DFT results

* tBuCOOH adsorbed on TiN(111), with a full layer of NH in the places of the next N, molecularly adsorbed at 1.08 per nm²: r2SCAN+rVV10 (remark: an idealized termination) O-H(ads)···N hydrogen bond length (shortest, H···N) 1.91 angstrom, largest change in O–H bond distance upon adsorption 0.028 angstrom, largest change in C–O bond distance upon adsorption -0.020 angstrom
* HF on a Si(100)-(2×1) slab whose dimers each hold one NH$_2$ and one H, with all NH$_2$ on the same side of the row, molecularly adsorbed at 0.85 per nm²: r2SCAN+rVV10 F-H(ads)···N hydrogen bond length (shortest, H···N) 1.54 angstrom, largest change in F–H bond distance upon adsorption 0.076 angstrom
* tBuCOOH adsorbed on amorphous Si3N4 with 4.3 NH2 and 4.3 NH per nm², coverage 0.86 per nm², intact: r2SCAN+rVV10 (remark: one small patch, and a learned potential made the glass; the surface is metastable, as it has a lower form) O-H(ads)···N hydrogen bond length (shortest, H···N) 1.61 angstrom, largest change in O–H bond distance upon adsorption 0.074 angstrom, largest change in C–O bond distance upon adsorption -0.036 angstrom, largest change in C-C bond length on adsorption 0.010 angstrom
* HBr on 1 ML OH-capped 4H-SiC(0001) (one OH atop each top Si), molecularly adsorbed at 1.02 per nm²: r2SCAN+rVV10 (remark: an idealized termination) Br-H(ads)···O hydrogen bond length (shortest, H···O) 1.77 angstrom, largest change in Br–H bond distance upon adsorption 0.034 angstrom
* Si2Cl6 adsorbed on hydroxylated rutile SnO2(110), with 4.7 terminal OH and 4.7 bridging OH per nm², coverage 0.78 per nm², intact: r2SCAN+rVV10 (remark: at best metastable, as a reacted form is lower in r2SCAN+rVV10) d$_{min}$(H···Cl) for O-H···Cl hydrogen bonds donated by the surface 2.54 angstrom, largest change in Si-Si bond length on adsorption 0.036 angstrom, largest change in Si–Cl bond distance upon adsorption 0.006 angstrom
* H2Se adsorbed on amorphous Al2O3 with 7.2 OH per nm², coverage 0.90 per nm², intact: r2SCAN+rVV10 (remark: one small patch, and a learned potential made the glass; the surface is metastable, as it has a lower form) d$_{min}$(H···Se) for O-H···Se hydrogen bonds donated by the surface 2.45 angstrom, largest change in Se–H bond distance upon adsorption 0.024 angstrom
* Co$_2$(CO)$_8$ on α-cristobalite SiO$_2$(101) with 4.9 single silanols per nm², molecularly adsorbed at 0.61 per nm²: r2SCAN+rVV10 shortest hydrogen bond donated by surface O-H groups, H···O distance 2.18 angstrom, largest change in Co–C bond distance upon adsorption -0.031 angstrom
* phenol adsorbed on hydroxylated anatase TiO2(001), with 4.7 terminal OH per nm², molecularly adsorbed at 0.78 per nm²: r2SCAN+rVV10 (remark: the real surface's reconstruction is left out) shortest hydrogen bond donated by surface O-H groups, H···O distance 1.69 angstrom, largest change in O–H bond distance upon adsorption 0.021 angstrom, largest change in C–O bond distance upon adsorption 0.012 angstrom
* HBr adsorbed on Si0.5Ge0.5(100), with OH on each dimer's Si and H on its Ge, on alternate sides of the row, coverage 0.82 per nm², intact: r2SCAN+rVV10 (remark: one random arrangement of the alloy) Br-H(ads)···O hydrogen bond length (shortest, H···O) 1.63 angstrom, largest change in Br–H bond distance upon adsorption 0.059 angstrom
* CHF$_3$ on amorphous InGaZnO$_4$ with 6.9 OH/nm², molecularly adsorbed at 0.86 per nm²: r2SCAN+rVV10 (remark: one small patch, and a learned potential made the glass; the surface is metastable, as it has a lower form) d$_{min}$(H···F) for O-H···F hydrogen bonds donated by the surface 2.02 angstrom, largest change in C–F bond distance upon adsorption 0.019 angstrom, largest change in C–H bond distance upon adsorption -0.005 angstrom
* acetic acid adsorbed on Ge(100)-(2×1), with one OH and one H on each dimer, and every OH on the same side of the row, molecularly adsorbed at 0.78 per nm²: r2SCAN+rVV10 shortest hydrogen-to-acceptor distance, O-H···O, with the H from the adsorbate 1.57 angstrom, largest change in O–H bond distance upon adsorption 0.047 angstrom, largest change in C–O bond distance upon adsorption -0.042 angstrom, largest change in C–H bond distance upon adsorption 0.003 angstrom
* Ta(NtBu)(NEt2)3 adsorbed on hydroxylated monoclinic ZrO2(-111), with 4.5 bridging OH per nm², molecularly adsorbed at 0.56 per nm²: r2SCAN+rVV10 d$_{min}$(H···N) for O-H···N hydrogen bonds donated by the surface 2.04 angstrom, largest change in Ta–N bond distance upon adsorption -0.026 angstrom, largest change in C–N bond distance upon adsorption 0.010 angstrom